DFT results

## ordered In0.25Al0.75As (No. 215), Pb at the In position (PbIn), alloy with an ordered atomic arrangement
DFT-HSE06 results
remark: this method missed its lab check
most positive stable charge: 1 e
lowest value of q among the stable charge states: -1 e